Calculated properties

compound	system	functional	remark	result
SiHI2 on the Si-terminated (10-12) surface of NbSi2 precovered with 5.2 I/nm²	1.53 nm² cell	r²SCAN+rVV10//rev-vdW-DF2	the same calculation in rev-vdW-DF2 missed its lab check on clean surfaces; the surface itself rearranges	formation energy E_f with respect to gaseous HI, SiH4 and H2 -2.00 eV
N on Si's site near the interface of pseudomorphic Si0.75Ge0.25 on Si(001)	0.3 Å into the Si0.75Ge0.25 from interface 1, at a site bonded to 1 Ge + 3 Si, Fermi level at the VBM of Si0.75Ge0.25, against N2 molecules and Si	DFT-HSE06	one site in one model; not checked against measurements	defect formation energy in charge state +1 1.47 eV; defect formation energy in charge state 0 1.51 eV; defect formation energy in charge state -1 2.09 eV
AlF2_ads on rhodium (100)	-	rev-vdW-DF2	this method missed its lab check	formation energy w.r.t. Al(s) + HF(g) + H2(g) -4.18 eV
one added water molecule (whole or as two hydroxyls) in amorphous In-Ga oxide (In:Ga = 1:5)	at a site beside a void where it rests at charge 0 as two hydroxyls, with O bonded to Ga at 1.94 Å, In at 2.18 Å, In at 2.62 Å, and O bonded to Ga at 2.06 Å, In at 2.15 Å, Fermi level at the conduction band minimum, against water vapour	DFT-r2SCAN	a learned potential made the glass; not checked against measurements, and a related check on crystals missed; without dispersion; one site in one model; includes a lasting rearrangement of the glass	formation energy in charge state 0 -0.79 eV
NH2 adsorbed on (112)-oriented, Si-terminated tetragonal WSi2 after predeposition of 14.5 Si atoms per nm²	1.24 nm² cell	optB88-vdW//rev-vdW-DF2	the same calculation in rev-vdW-DF2 missed its lab check on clean surfaces; the search may have missed a lower arrangement of the layer	formation energy relative to NH3(g) and H2(g) -1.06 eV; shift in adsorption energy vs. the clean surface (positive if weaker) 0.05 eV
Al(N(CH3)3) adsorbed on Al-terminated D023-ZrAl3(110)	-	r²SCAN+rVV10//rev-vdW-DF2	the same calculation in rev-vdW-DF2 missed its lab check	formation energy w.r.t. Al(s) + CH4(g) + NH3(g) + H2(g) 2.03 eV
SiH3 adsorbed on Si-terminated Mo3Si(110) precovered with 17.7 Si per nm²	1.35 nm² cell	r²SCAN+rVV10//rev-vdW-DF2	the same calculation in rev-vdW-DF2 missed its lab check on clean surfaces; the search may have missed a lower arrangement of the layer	formation energy relative to SiH4(g) and H2(g) -0.65 eV; shift in adsorption energy vs. the clean surface (positive if weaker) 0.67 eV
AlH(EtCp) adsorbed on Al-terminated Ni2Al3(10-11)	-	rev-vdW-DF2	this method missed its lab check	formation energy w.r.t. Al(s) + CH4(g) + H2(g) 5.77 eV
SiHCl2 adsorbed on the Si-terminated (111) face of C54-type TiSi2 after preadsorption of 5.9 I atoms per nm²	1.36 nm² cell	RPBE//rev-vdW-DF2	the same calculation in rev-vdW-DF2 missed its lab check on clean surfaces; the surface itself rearranges; an adsorbed state may be short-lived; the layer has a lower arrangement that the search missed	formation energy E_f with respect to gaseous HCl, SiH4 and H2 -0.21 eV; shift in adsorption energy vs. the clean surface (positive if weaker) 1.17 eV
interstitial In near the amorphous-SiO2-on-amorphous-InGaZnO4 interface (model 2)	0.6 Å into the amorphous SiO2 from interface 1, bonded to 6 O at charge +3, bonded to 6 O at charge +1, Fermi level at the VBM of amorphous InGaZnO4, against tetragonal In	HISS	one site in one model; a hybrid's energy for a metal is a doubtful reference; not checked against measurements	defect formation energy in charge state +2 -5.06 eV; defect formation energy in charge state +1 -2.76 eV
interstitial H near the interface of SiO2 on relaxed Si0.25Ge0.75(001)	1.5 Å into the amorphous SiO2 from interface 2, bonded to 1 O at charge +1, bonded to 1 Si at charge -1, Fermi level at the VBM of Si0.25Ge0.75, against H2 molecules	HISS	one site in one model; its depth differs with its charge; not checked against measurements	defect formation energy in charge state -1 2.26 eV
CH2OH(ads) on PhEt/Mo(321) (PhEt coverage 1.2 nm⁻²)	1.67 nm² cell, PhEt: ethylbenzene	r²SCAN+rVV10//rev-vdW-DF2	the same calculation in rev-vdW-DF2 missed its lab check on clean surfaces	formation energy E_f with respect to gaseous CH4, H2O and H2 0.34 eV
RuCp adsorbed on Al-terminated RuAl(100) precovered with 7.4 Al per nm²	1.07 nm² cell	r²SCAN+rVV10//rev-vdW-DF2	the same calculation in rev-vdW-DF2 missed its lab check on clean surfaces	formation energy w.r.t. Ru(s) + CH4(g) + H2(g) 3.97 eV; shift in adsorption energy vs. the clean surface (positive if weaker) -1.63 eV
O vacancy near the interface of amorphous HfO2 on monolayer WSe2	2.0 Å into the amorphous HfO2 from interface 1, at a site bonded to 3 Hf, Fermi level at the VBM of monolayer WSe2, against O2 molecules	HISS	one site in one model; not checked against measurements	defect formation energy in charge state +1 5.17 eV; defect formation energy in charge state 0 6.89 eV
cyclo[CH2CH2CHCHCH] adsorbate on Si-terminated ZrSi2(021), Miller indices for c < a < b	-	rev-vdW-DF2	this method missed its lab check	formation energy relative to CH4(g) and H2(g) 4.09 eV
one added water molecule (whole or as two hydroxyls) in amorphous Ga2O3	at a site beside a void where it rests at charge 0 as two hydroxyls, with O bonded to Ga at 1.82 Å, Ga at 2.08 Å, and O bonded to Ga at 1.88 Å, Ga at 1.98 Å, Fermi level at the conduction band minimum, against water vapour	HSE06 (relaxed in HSE06)	a learned potential made the glass; not checked against measurements, and a related check on crystals missed; without dispersion; one site in one model	formation energy in charge state 0 -1.30 eV
cyclo[CCHCHCHCHCH] adsorbed on Ru/Si-terminated CsCl-type RuSi(110) precovered with 14.4 Si per nm²	0.97 nm² cell	rev-vdW-DF2	this method missed its lab check on clean surfaces; the surface itself rearranges	formation energy relative to CH4(g) and H2(g) 6.06 eV; shift in adsorption energy vs. the clean surface (positive if weaker) -0.15 eV
O vacancy near the interface of amorphous Al2O3 on monolayer WSe2	4.9 Å into the amorphous Al2O3 from interface 2, at a site bonded to 3 Al, Fermi level at the VBM of monolayer WSe2, against O2 molecules	HISS	one site in one model; not checked against measurements	defect formation energy in charge state +1 5.29 eV; defect formation energy in charge state 0 6.09 eV
C interstitial near the SiO2/4H-SiC(1-100) interface	0.6 Å into the amorphous SiO2 from interface 2, bonded to 1 C + 1 O at charge +2, bonded to 1 C + 2 Si at charge -2, Fermi level at the VBM of 4H-SiC, against graphite	DFT-HSE06	one site in one model; not checked against measurements	defect formation energy in charge state +2 0.76 eV; defect formation energy in charge state +1 1.15 eV; defect formation energy in charge state 0 2.72 eV; defect formation energy in charge state -1 5.66 eV
Sc(N(CH3)2)2 adsorbed on Sc/Si-terminated ScSi(010) (axes c < a < b)	-	optB88-vdW//rev-vdW-DF2	the same calculation in rev-vdW-DF2 missed its lab check	formation energy w.r.t. Sc(s) + CH4(g) + NH3(g) + H2(g) 0.73 eV
Hf-on-In substitutional defect near the amorphous HfO2/amorphous In2O3 heterointerface	6.6 Å into the amorphous In2O3 from interface 1, at a site bonded to 6 O, Fermi level at the VBM of amorphous In2O3, against hcp Hf and tetragonal In	DFT-r2SCAN	one site in one model; not checked against measurements	defect formation energy in charge state +1 -6.95 eV
CH2C(CH2)NC(CH2)N on (010)-oriented NiSi with a mixed Ni/Si terminating layer (crystal axes chosen so that b < a < c)	-	optB88-vdW//rev-vdW-DF2	the same calculation in rev-vdW-DF2 missed its lab check; the surface itself rearranges	formation energy E_f with respect to gaseous CH4, NH3 and H2 4.63 eV
interstitial H atom near the interface of Si3N4 with GaN(1-100)	3.4 Å into the amorphous Si3N4 from interface 2, bonded to 1 N at charge +1, bonded to 1 Si at charge -1, Fermi level at the VBM of GaN, against H2 molecules	HISS	one site in one model; the H stays a proton, with its electrons on the stack's own atoms; not checked against measurements	defect formation energy in charge state 0 1.23 eV
cyclo[CCHCHCHCH] adsorbed on Ir(211) precovered with 5.5 O per nm²	1.09 nm² cell	optB88-vdW//rev-vdW-DF2	the same calculation in rev-vdW-DF2 missed its lab check on clean surfaces	formation energy relative to CH4(g) and H2(g) 5.05 eV; shift in adsorption energy vs. the clean surface (positive if weaker) 0.81 eV
SiCl2OCH3(ads) on HfSi(210) (Si-term., b < c < a)	-	RPBE//rev-vdW-DF2	the same calculation in rev-vdW-DF2 missed its lab check	ΔE_form against gas-phase CH4, H2O, SiH4, HCl and H2 -1.68 eV
cyclo[CH(SiH)CHCHCHCH] adsorbed on Mo/Si-terminated tetragonal MoSi2(110)	-	r²SCAN+rVV10//rev-vdW-DF2	the same calculation in rev-vdW-DF2 missed its lab check	formation energy E_f with respect to gaseous SiH4, CH4 and H2 4.79 eV
interstitial O near the interface of HfO2/SiO2 on Si(001)	0.8 Å into the Si from interface 1, the upper (001) face of Si against SiO2, bonded to 2 Si at charge 0, bonded to 2 Si at charge -2, Fermi level at the VBM of Si, against O2 molecules	HISS	one site in one model; the defect moves or rebonds away from this site; not converged with the cell's size; its depth differs with its charge; not checked against measurements	defect formation energy in charge state -2 -1.58 eV
Al vacancy near the heterointerface of Al0.5Ga0.5N grown pseudomorphically on GaN(0001)	4.1 Å into the Al0.5Ga0.5N from interface 1, the Ga face, (0001), of GaN against Al0.5Ga0.5N, at a site bonded to 4 N, Fermi level at the VBM of GaN, against fcc Al	DFT-HSE06	one site in one model; the defect moves or rebonds away from this site; not converged with the cell's size; a hybrid's energy for a metal is a doubtful reference; not checked against measurements	defect formation energy in charge state +4 7.02 eV; defect formation energy in charge state +3 7.08 eV
an As vacancy near the interface of HfO2 on Ga-terminated GaAs(001)	1.8 Å into the GaAs from interface 1, the upper cation-terminated (001) face of GaAs against HfO2, at a site bonded to 4 Ga, Fermi level at the VBM of GaAs, against grey As	DFT-r2SCAN	one site in one model; not checked against measurements	defect formation energy in charge state +3 2.66 eV; defect formation energy in charge state +2 2.79 eV; defect formation energy in charge state +1 2.37 eV; defect formation energy in charge state 0 2.97 eV; defect formation energy in charge state -1 3.66 eV
additional H adatom on Al/Rh-terminated RhAl(110) already covered with 7.9 H per nm²	1.01 nm² cell	r²SCAN+rVV10//rev-vdW-DF2	the same calculation in rev-vdW-DF2 missed its lab check on clean surfaces	energy of formation from H2(g) -0.15 eV; shift in adsorption energy vs. the clean surface (positive if weaker) 0.45 eV
SiH2Cl* on CO-precovered Ni-terminated δ-Ni2Si(100) (cell axes ordered b < a < c, 5.7 CO per nm²)	1.05 nm² cell	rev-vdW-DF2	this method missed its lab check on clean surfaces; the layer rearranges into a higher form than its reference, and a lower one may exist	formation energy E_f with respect to gaseous SiH4, HCl and H2 -1.98 eV; shift in adsorption energy vs. the clean surface (positive if weaker) 0.72 eV
interstitial H near the interface of Hf0.5Zr0.5O2/SiO2 on Si(001)	0.3 Å into the amorphous SiO2 from interface 4, the lower (001) face of Si against SiO2, bonded to 1 O at charge +1, bonded to 1 Si at charge -1, Fermi level at the VBM of Si, against H2 molecules	DFT-r2SCAN	one site in one model; its depth differs with its charge; not checked against measurements	defect formation energy in charge state +1 0.68 eV